α-cristobalite SiO₂(101) with 4.9 Q³ silanols/nm², surface O atom (bonded to 2 Si, and to Ru of the adsorbate; 2.1 Å below the adsorbate-free surface's top heavy atom) beside the adsorbed product of the step O-Ru(C5H5)* + H2 → O-RuH* + CpH (earlier: RuCp2 binds at O-H and loses Cp as CpH), coverage 0.61 per nm² by r²SCAN on r²SCAN+rVV10 geometries (remark: the product may have lower forms) → Bader effective charge of oxygen in the ground state -1.61 e, Bader charge on core-ionised O, counting the hole's positive charge -0.94 e
monoclinic InGaZnO₄ (P2/m), defect pair of the O self-interstitial and Sn substituting for In (Oᵢ–Sn(In)), Ga and Zn ordered in rows, charge +1, on the In site with 6 O at 2.15 to 2.21 Å and the O site with 1 Ga at 1.94 Å and 3 In at 2.21 to 2.23 Å by r2SCAN → Bader charge of one O atom 1.0 Å from the defect center -0.71 e, Bader charge of one O atom 1.5 Å from the defect center -0.68 e, Bader charge of one O atom 2.1 Å from the defect center -1.28 e, Bader charge of one O atom 2.3 Å from the defect center -1.30 e, Bader charge of one In atom 2.6 Å from the defect center 1.95 e, mean QTAIM charge q(O) of 2 atoms 2.7 Å from the centre of the defect -1.29 e
bare (100)-oriented silicon surface with asymmetric dimers in a primitive (2×2) pattern, O atom (bonded to C; one of 4 alike) of intact adsorbed Cr(CO)6, coverage 0.85 per nm² by r²SCAN on r²SCAN+rVV10 geometries (remark: less sure, as electrons probably drifted into a level that the hole pulls down) → Bader charge on core-ionised O, counting the hole's positive charge -0.68 e, adsorbate Bader electron gain in the core-hole state (overstates charge transfer) 0.23
bare monoclinic HfO2(-111), O atom (bonded to H and C, and to Hf of the surface; donating an H bond to O) of intact adsorbed iPrOH, coverage 0.76 per nm² by r²SCAN on r²SCAN+rVV10 geometries → Bader effective charge of oxygen in the ground state -1.27 e, Bader charge on core-ionised O, counting the hole's positive charge -0.77 e, adsorbate Bader electron gain in the core-hole state (overstates charge transfer) 0.21
clean NiAl(110) slab, O atom (in CO; bonded to C) of reacted W(CO)6 (split into C5O5W (on Al and Ni) and CO (on Ni)), coverage 1.08 per nm² by r²SCAN on r²SCAN+rVV10 geometries (remark: other products may be lower) → Bader effective charge of oxygen in the ground state -1.14 e, Bader charge on core-ionised O, counting the hole's positive charge -0.72 e, adsorbate Bader electron gain in the core-hole state (overstates charge transfer) 1.04
cubic ScAl (Pm3̄m), bound O–vacancy pair, with the vacancy on the Sc site,, O next to 2 Al and 3 Sc by r2SCAN → O Bader charge -1.74 e, V_Bader(O) 13.3 Å3
m-ZrO₂, S substituting for O (S(O)), charge 0, on the O site with 3 Zr at 2.05 to 2.16 Å, atom: O with 4 Zr at 2.10 to 2.27 Å, 4.3 Å from the defect by r2SCAN → ground-state partial charge on oxygen from Bader analysis -1.34 e, Bader charge difference Δq of O (defective minus pristine crystal) 0.02 e
monoclinic ordered Hf₀.₅Zr₀.₅O₂ (Pc), defect pair of F substituting for O and Al substituting for Zr (F(O)–Al(Zr)), polar orthorhombic phase, Hf and Zr in alternate (001) planes, charge 0, on the O site with 2 Zr at 2.04 to 2.16 Å and 1 Hf at 2.13 Å by r2SCAN → Bader charge of one O atom 2.0 Å from the defect center -1.39 e, Bader charge of one O atom 2.2 Å from the defect center -1.41 e, Bader charge of one O atom 2.3 Å from the defect center -1.42 e, Bader charge of one O atom 2.5 Å from the defect center -1.42 e, Bader charge of one O atom 2.7 Å from the defect center -1.27 e, Bader charge of one O atom 2.9 Å from the defect center (lower value of the 2 types at that distance) -1.41 e